First-principles data

hexagonal La(0001)/bcc Nb(110) interface | r2SCAN+rVV10 | work of separation W_sep 2.81 J/m2 | minimum interfacial distance 2.83 Å | junction contact potential -1.30 eV
Ta(110)/baddeleyite-type HfO₂(111) interface | r2SCAN+rVV10 | film–substrate separation 1.37 Å
BeGeAs2 in I-42d | HSE06 | calculated band gap 1.30 eV
2D heterostructure PtTeS/ZrNBr | r2SCAN+rVV10 with HSE06 band edges (remark: this method failed a lab check: barrier for holes) | VBO (ZrNBr relative to PtTeS) -0.515 eV
monolayer MoTe2 on VS2 | r2SCAN+rVV10 with HSE06 band edges (remark: this method failed a lab check: a barrier's change between two contacts, against spectra) | Schottky barrier to the conduction band 1.31 eV | Schottky barrier to the valence band 0.0638 eV
pyroxene-type BiGaO₃(001)/eulytite-type Bi₄Ge₃O₁₂(100) junction | r2SCAN+rVV10 with HSE06 band edges | VBO (BiGaO₃ relative to Bi₄Ge₃O₁₂) 0.435 eV | CBO (BiGaO₃ relative to Bi₄Ge₃O₁₂) -1.21 eV
CuPd(110) on LiNbO3(11−20) (lithium niobate structure) | r2SCAN+rVV10 (remark: this method failed a lab check: a work of adhesion's change between two substrates) | work of separation W_sep 0.990 J/m2 | effective work of adhesion min(W_sep, 2γ_metal) 0.986 J/m2 | contact angle θ 120 deg
tetragonal InGaSb₂(112) [zincblende (110)]/cubic ZrO₂(110) junction | r2SCAN+rVV10 with HSE06 band edges | VBO (InGaSb₂ relative to ZrO₂) 3.44 eV | CBO (InGaSb₂ relative to ZrO₂) -1.44 eV